Simulation summary

Within DFT-r2SCAN, an In atom (neighbours O at 2.08, 2.09, 2.11, 2.12 and 2.30 Å; nearest metal Zn at 3.08 Å; 4.62 Å from the defect) at an O vacancy holding one H (charge 0; as H on metal; the missing O was bonded to 1 In, 1 Ga and 1 Zn; nearest metals Ga at 1.7 Å, Zn at 2.2 Å, In at 2.3 Å, Ga at 2.8 Å and Ga at 3.3 Å) in amorphous InGaZnO4 of low density (5.53 g/cm³) (remark: a learned potential made the glass; it may ionize in a larger cell; this form is never the stable one in HSE06) is found to have a s-like net spin within the atom's PAW radius of 0.006 electrons, a spin-up minus spin-down p occupancy of the atom's PAW sphere of 0.000 electrons and an on-site d spin population (PAW sphere) of 0.000 electrons. The ligand transfer F* + SiCl(CH3)3 → Cl* + SiF(CH3)3, which hands Cl to a top Hf atom (originally bonded to 5 F and 3 O) on fluorinated monoclinic HfO2(-111), with 18.3 F per nm² (1.31 nm² cell) was studied in transition-state theory on HSE06-D3(BJ)//r2SCAN+rVV10 (remark: r2SCAN+rVV10 missed its lab check on barriers; a lower path may exist; a surface atom is also pulled from its site; the starting site has a lower form; the surface is metastable, as it has a lower form), where its log10 r (r in s⁻¹ per free site) from the gas phase at 1 Torr, 150 °C equals -11.2, its log10 r (r in s⁻¹ per free site) from the gas phase at 1 Torr, 250 °C equals -9.1, its log10 r (r in s⁻¹ per free site) from the gas phase at 1 Torr, 350 °C equals -7.6, its base-10 logarithm of the forward rate constant in s⁻¹ at 150 °C, with the adsorbed state as the initial state equals -7.5, its base-10 logarithm of the forward rate constant in s⁻¹ at 250 °C, with the adsorbed state as the initial state equals -3.9 and its base-10 logarithm of the forward rate constant in s⁻¹ at 350 °C, with the adsorbed state as the initial state equals -1.4. Within rev-vdW-DF2, outward N diffusion at the Si-terminated (112) surface of tetragonal MoSi2 (1.2 N/nm², most stable site at 2.15–4.3 Å depth → most stable site at depth ≤ 2.15 Å) (remark: not checked against measurements; not the effective barrier, as the route passes a lower minimum that would trap the atom) is found to have a transition-state energy relative to the initial state, excluding zero-point energy of 0.35 eV. An Al atom (bonded to 3 Cl, and to F of the surface) of intact adsorbed AlCl3 on β-Si3N4(0001) slab with 6.0 F and 6.0 NH per nm² on its surface (adsorption density 0.67 nm⁻²) was studied in r2SCAN+rVV10, where its length of the Al–Cl bond equals 2.10 Å, its d(Al–F_surf) equals 1.88 Å and its z coordinate relative to the highest non-hydrogen atom of the slab without adsorbate equals 1.9 Å. Pt on La's site in hexagonal La2O3 [P-3m1] was studied in DFT-r2SCAN, where its d_min(Pt–O), q = +6 equals 1.95 Å, its distance of the Pt atom from the lattice site, charge +6 equals 0.43 Å, its d_min(Pt–O), q = +5 equals 1.98 Å, its distance of the Pt atom from the lattice site, charge +5 equals 0.43 Å, its d_min(Pt–O), q = +4 equals 1.96 Å and its distance of the Pt atom from the lattice site, charge +4 equals 0.42 Å. polar orthorhombic (Pca21) HfO2 with Lu on 6.25% of the cation sites and compensating vacancies on 1.56% of the O sites ((001) film at -2% biaxial strain, one quasi-random Hf30Lu2O63 cell, lowest unconstrained path found for polarization reversal in 32 formula units) was studied in DFT-r2SCAN (remark: not checked against measurements; the path passes a structure below both polar states), where its polarization switching barrier equals 29.0 meV per formula unit. Tb-doped, O-deficient tetragonal HfO2 (P42/nmc) with Tb on 18.8% of cation sites and compensating vacancies on 4.69% of O sites (unstressed, disorder represented by a single Hf26Tb6O61 quasirandom cell) was studied in r2SCAN+rVV10 (remark: not checked against measurements; the tetragonal cell is distorted, and is tetragonal only on average; nearer to cubic than to tetragonal; 4f levels left out), where its calculated E_g (counting any defect levels) equals 4.6 eV. An O atom (bonded to 1 In, 1 Ga and 2 Zn; 2.98 Å from the defect) at an O vacancy (charge 0; the missing O was bonded to 4 Zn; nearest metals Zn at 1.6 Å, Zn at 1.6 Å, Zn at 1.7 Å, Zn at 2.1 Å and Ga at 3.5 Å) in amorphous mixed oxide of indium, gallium and zinc in the atomic proportions 5:1:6 was studied in DFT-r2SCAN (remark: not checked against measurements; a learned potential made the glass; with the core hole its sign may differ), where its O 1s binding energy shift in the initial-state approximation, relative to the O mean in the pristine film equals 0.16 eV and its initial-state O 1s core-level shift (CLS) from the same atom's binding energy in the pristine structure equals -0.29 eV. MoCl4* dissociation into MoCl3* and Cl* on Si-terminated Mo3Si(110) with 14.8 preadsorbed H atoms per nm² (cell cross-section 1.35 nm^2) was studied in rev-vdW-DF2 (remark: this method missed its lab check on clean surfaces' barriers; the saddle has no imaginary mode on a rigid slab; the layer rearranges into a higher form than its reference, and a lower one may exist), where its TS energy vs. gas-phase reactant equals -2.50 eV and its change in apparent activation energy relative to the clean surface, both measured from the gas phase equals 0.65 eV. Ca-doped, O-deficient tetragonal Hf0.25Zr0.75O2 (P42/nmc) with Ca on 6.25% of cation sites and compensating vacancies on 3.12% of O sites (unstressed, disorder represented by a single Zr23Hf7Ca2O62 quasirandom cell) was studied in DFT-PBEsol (remark: the same calculation in r2SCAN+rVV10 missed its lab check; the tetragonal cell is distorted, and is tetragonal only on average), where its total energy relative to the ferroelectric orthorhombic phase (Pca21) equals -24.5 meV per formula unit. An O–Hf defect pair (O_i–Hf_Zr) in m-zirconium oxide (charge -1, spin 1/2, about C1 symmetry, nucleus: Zr with 8 O at 2.06 to 2.37 Å, 2.35 Å from the atom with the most spin) was studied in DFT-HSE06 (remark: this charge is never the stable one; the isotropic part lacks core polarization), where its ⁹¹Zr dipolar hyperfine term T (A∥ = a_iso + 2T) equals -0.39 MHz. Interstitial vanadium diffusion in hafnon (hafnium orthosilicate) (path: the lowest for long-range travel along one line, charge +2) was studied in DFT-r2SCAN (remark: the supercell may bias an open shell's anisotropy; not checked against measurements), where its migration energy E_m at ΔV/V_0 = -1.5% (hydrostatic) equals 1.098 eV, its migration energy E_m at ΔV/V_0 = +1.5% (hydrostatic) equals 0.995 eV, its activation energy for migration under -2% biaxial strain in the (001) plane equals 1.290 eV, its activation energy for migration under +2% biaxial strain in the (001) plane equals 0.790 eV, its diffusion barrier for the most favourable orientation under uniaxial [100] loading, strain -1% equals 1.151 eV and its diffusion barrier for the most favourable orientation under uniaxial [100] loading, strain +1% equals 1.028 eV. Within G0W0@ωB97X-D3(BJ)//ωB97X-D3(BJ), gaseous AlCl(NEt2) (name: chloro(diethylamido)aluminium) (remark: not checked against measurements) is found to have a binding energy of occupied level 19, counted from the highest, with levels of like energy grouped of 24.5 eV and a binding energy of occupied level 20, counted from the highest, with levels of like energy grouped of 27.5 eV. Within rev-vdW-DF2, CHCCHCHCCH2C* on Ir(100) is found to have a net QTAIM charge on the adsorbate of -0.79 e, a ΔΦ upon adsorption (1 adsorbate per 1.19 nm²) of -0.95 eV and a top harmonic vibrational frequency of the adsorbed species of 3022 cm^-1. Within DFT-HSE06, a Si dangling bond (backed by three N) after F addition, near the interface of Si3N4 on the polar faces of GaN (1.0 Å into amorphous Si3N4 from interface 2 (N face, (000-1), of GaN)) (remark: one site in one model; a metastable level; the glass itself may hold the carrier; a lower structure may be missing; the carrier is trapped on other atoms nearby; this method missed its lab check) is found to have a thermodynamic charge transition level ε(+1/0) referenced to the GaN valence band maximum of 0.61 eV. The reaction Si-O + NH3 → Si-NH2 + H-O of one molecule with one Si-O bond in densified amorphous SiO2 (at one 1.65 Å bond picked for a low transition state, with the attacked Si bonded to 4 O, and the leaving O to 2 Si at an angle of 123° to the bond) was studied in rev-vdW-DF2 on r2SCAN+rVV10 geometries (remark: the same calculation in r2SCAN+rVV10 missed its lab check on reaction energies; the glass is a bond-switching model), where its ΔE_rxn (vs. free molecule + empty glass, negative = favourable) equals 0.02 eV.